Calculated properties

Within LAK on r²SCAN geometries, an O atom (bonded to 1 In and 2 Ga; 1.70 Å from the defect) at interstitial H (charge +1; as a hydroxyl; nearest metals Ga at 2.5 Å, Zn at 2.5 Å, Zn at 2.7 Å, Ga at 2.8 Å and Ga at 3.0 Å) in amorphous InGaZnO4 (a-InGaZnO4) (remark: such values missed their lab check; a learned potential made the glass; includes a lasting rearrangement of the glass) is found to have a quadrupole coupling C_Q of ¹⁷O of -4.51 MHz.